SnO (P-43m); PBE; ρ 4.48 g cm⁻³; energy relative to competing phases 205 meV/atom; cohesion energy 4.20 eV atom⁻¹ [measured: SnO (P4/nmm): density 6.45 g/cm³ (given as specific gravity), cohesive energy 837.1 kJ/mol, or 4.338 eV per atom (enthalpy of atomisation at 298.15 K)]
NaCaSb (F-43m); r2SCAN+rVV10; ρ 3.11 g cm⁻³; energy relative to competing phases 21 meV/atom; cohesion energy 2.99 eV atom⁻¹
Ca2YAs2 (P-3m1); PBE; ρ 3.36 g cm⁻³; energy relative to competing phases 96 meV/atom; cohesion energy 3.91 eV atom⁻¹; density of states at the Fermi level 0.41 per eV per atom
LiMn2SbO6 (R3); r²SCAN; ρ 5.21 g cm⁻³; cohesion energy 4.69 eV atom⁻¹
trigonal Pb6As2S11 (P-3, No. 147); r2SCAN+rVV10; ρ 5.23 g cm⁻³; energy relative to competing phases 154 meV/atom; cohesion energy 3.41 eV atom⁻¹
BaMn(CO3)F2 (P63/m); r2SCAN+U; ρ 4.67 g cm⁻³; energy relative to competing phases 7 meV/atom
hexagonal Sc2Ni3As (P6_3/mmc, No. 194); r²SCAN; ρ 6.76 g cm⁻³; energy relative to competing phases 84 meV/atom; cohesion energy 4.86 eV atom⁻¹; density of states at the Fermi level 0.63 per eV per atom
rhombohedral Li4PdBr2 (R-3m, No. 166); optB86b-vdW; ρ 3.21 g cm⁻³; energy relative to competing phases 167 meV/atom
orthorhombic LaNiO2(OH) (Pmc2_1, No. 26); r2SCAN+U; ρ 6.35 g cm⁻³; energy relative to competing phases 118 meV/atom
Gd2NCl2F (P-4m2); PBE; ρ 6.36 g cm⁻³; cohesion energy 5.20 eV atom⁻¹
monoclinic MnV2O6 (C2/m, No. 12); r2SCAN+U; ρ 2.46 g cm⁻³
triclinic Y6RuI10 (P-1, No. 2); r2SCAN+rVV10; ρ 5.05 g cm⁻³; energy relative to competing phases -2 meV/atom; cohesion energy 4.18 eV atom⁻¹
tetragonal Pb2VTcO6 (P4/nbm, No. 125); r2SCAN+U; ρ 8.96 g cm⁻³; energy relative to competing phases 51 meV/atom
cubic Cs2RbBiF6 (Fm-3m, No. 225); r²SCAN; ρ 4.74 g cm⁻³; energy relative to competing phases 19 meV/atom; cohesion energy 3.79 eV atom⁻¹
orthorhombic RaAg2Cu2(CN)6 (Immm, No. 71); r²SCAN; ρ 3.49 g cm⁻³; cohesion energy 5.14 eV atom⁻¹
rhombohedral Nb2AlC (R-3m, No. 166); r2SCAN+rVV10; ρ 6.33 g cm⁻³; cohesion energy 6.74 eV atom⁻¹; density of states at the Fermi level 0.572 per eV per atom [measured: Nb2AlC (P63/mmc): density 6.44 g/cm³ (ceramic)]
trigonal CdIBr (P3m1, No. 156); r2SCAN+rVV10; ρ 5.47 g cm⁻³; energy relative to competing phases 16 meV/atom; cohesion energy 2.28 eV atom⁻¹
hexagonal Ta7Rh3B8 (P6/mmm, No. 191); PBE; ρ 13.34 g cm⁻³; energy relative to competing phases 43 meV/atom; cohesion energy 7.59 eV atom⁻¹; density of states at the Fermi level 0.51 per eV per atom
cubic BiCu3Ir4O12 (Im-3, No. 204); r²SCAN; ρ 10.63 g cm⁻³; energy relative to competing phases 106 meV/atom; cohesion energy 4.65 eV atom⁻¹; density of states at the Fermi level 0.20 per eV per atom
BiBr3 (Cmc21); r2SCAN+D4; ρ 5.73 g cm⁻³; energy relative to competing phases 19 meV/atom [measured: BiBr3 (P21/c): density 5.7 g/cm³ (298 K)]
monoclinic ordered Rb0.6Na0.4YO2 (C2/m, No. 12); r²SCAN; ρ 4.67 g cm⁻³; energy relative to competing phases 50 meV/atom; cohesion energy 5.61 eV atom⁻¹
rhombohedral CoPtRh2O6 (R3, No. 146); r2SCAN+U; ρ 8.67 g cm⁻³; energy relative to competing phases 89 meV/atom
TlInS2-III; r2SCAN+rVV10; ρ 6.71 g cm⁻³; energy relative to competing phases -44 meV/atom; cohesion energy 3.50 eV atom⁻¹
monoclinic TiPN3 (C2/c, No. 15); r2SCAN+rVV10; ρ 4.11 g cm⁻³; energy relative to competing phases 67 meV/atom; cohesion energy 5.66 eV atom⁻¹